DFT results

At the transition-state theory on r²SCAN+rVV10 level, the reaction O-[C3H9Si]* + Mn(iPr-amd)2 → O-Mn(iPr-amd)* + [C3H9Si]iPr-amd (Mn(iPr-amd)2 = bis(N,N'-diisopropylacetamidinato)manganese) at a full inhibitor layer of (dimethylamino)trimethylsilane (bound by SiMe3(NMe2) + H* → SiC3H9* + C2H7N; 2.8 per nm²), less one molecule per cell, on a-SiO2 (4.1 OH/nm²) (at a gas pressure of 10 Pa, in a 1.45 nm² simulation cell) (remark: not checked against measurements; a higher saddle may lie on the way; an unconfirmed saddle; crowded by its periodic images; one patch of a glass that a learned potential made; the slab has a lower form; with estimated vibrations) shows a lg(r_net / s⁻¹) per site, competing pathways excluded, T = 150 °C of -31.2, a lg(r_net / s⁻¹) per site, competing pathways excluded, T = 250 °C of -26.4 and a lg(r_net / s⁻¹) per site, competing pathways excluded, T = 350 °C of -23.1.
At the transition-state theory on optB88-vdW//r²SCAN+rVV10 level, bis(acetylacetonato)dioxomolybdenum adsorbed on a full inhibitor layer of acetic acid (bound by AcOH → C2H3O2* + ½ H2; 7.4 per nm²) on bare tungsten(110) (at a gas pressure of 10 Pa, in a 1.48 nm² simulation cell) (remark: not checked against measurements; with estimated vibrations) shows a log10(θ) at adsorption-desorption equilibrium for the intact molecule, 250 °C, reactions ignored of -5.8.
At the r²SCAN+rVV10 level, MoO2Cl2 adsorbed on a full inhibitor layer of butanoic acid (bound by nPrCOOH → C4H7O2* + ½ H2; 5.6 per nm²), less one molecule per cell, on clean TiN(100) surface (1.78 nm² supercell) (remark: not checked against measurements; it binds more strongly between the inhibitors; the adsorbed precursor is ionized, so this holds only at about one per cell) shows a molecular ΔE_ads (negative for binding) of -0.79 eV.
According to rev-vdW-DF2//r²SCAN+rVV10, the reaction MoO2Cl2 → MoO2Cl* + Cl* at a full inhibitor layer of aniline (bound by aniline → C6H6N* + ½ H2; 3.3 per nm²), less one molecule per cell, on bare Ru(10-10) (0.92 nm² cell) (remark: not checked against measurements; its electronic state is in doubt; r2SCAN+rVV10's magnetism here may be an artefact) has a reaction energy from the separated reactants to the adsorbed products of -1.66 eV.
According to HSE06-D3(BJ)//r²SCAN+rVV10, tris(acetylacetonato)ruthenium adsorbed on amorphous HfO2 with 6.7 OH per nm² (2.39 nm² cell) (remark: not checked against measurements; one patch of a glass that a learned potential made) has a molecular ΔE_ads (negative for binding) of -1.85 eV.
According to transition-state theory on optB88-vdW//r²SCAN+rVV10, the reaction O-H* + HfCl4 → O-HfCl3* + HCl at a full inhibitor layer of aniline (bound by aniline + OH* → C6H6N* + H2O; 4.9 per nm²), less one molecule per cell, on hydroxylated wurtzite ZnO(0001), with 5.6 bridging OH per nm² (1.44 nm² cell, gas at 10 Pa) (remark: not checked against measurements; from a constrained structure, not a true saddle; the polar slab has an unscreened field; the reference layer relaxed to a lower form; the true top may be higher; with estimated vibrations) has a log k (base 10, k in s⁻¹) for the surface reaction from the adsorbed state at 250 °C of -2.1.
According to transition-state theory on rev-vdW-DF2//r²SCAN+rVV10, the reaction [C8H20NSi]* + Ru(EtCp)2 → EtCp* + [C8H20NSi]Ru(EtCp)* (Ru(EtCp)2 = bis(ethylcyclopentadienyl)ruthenium) at a full inhibitor layer of butyl(dimethylamino)dimethylsilane (bound by SiMe2(nBu)(NMe2) → SiC8H20N* + ½ H2; 1.3 per nm²) on bare copper(111) (at a gas pressure of 10 Pa, in a 1.48 nm² simulation cell) (remark: not checked against measurements; an unconfirmed saddle; with estimated vibrations) has a log k (base 10, k in s⁻¹) for the surface reaction from the adsorbed state at 250 °C of -11.4.
At the transition-state theory on r²SCAN+rVV10 level, the reaction Ge-H* + MoF6 → Ge-F* + MoHF5 on Ge(100)-(2×1) with two H per dimer, one on each dimer atom (at a gas pressure of 10 Pa, in a 1.28 nm² simulation cell) (remark: this method missed its lab check on sticking probabilities; a higher saddle may lie on the way; the path was followed in a higher electronic state) shows a log k_b (base 10, backward reaction, s⁻¹) at 250 °C of 10.6 and a log10 of the reactive sticking probability at 250 °C of -8.1.